Calculated properties

Within PBEsol, Pb3Bi (No. 221) (mu star: 0.09) is found to have a superconducting temperature by Allen and Dynes's formula with spin-orbit coupling of 8.9 K and a logarithmic mean energy of the phonons that couple, with spin-orbit coupling of 4.4 meV.
ordered Mg0.75Zn0.25O (No. 221) was studied in r²SCAN, where its p-type doping limit above the valence-band top equals -0.24 eV and its n-type doping limit below the conduction-band bottom equals 0.78 eV.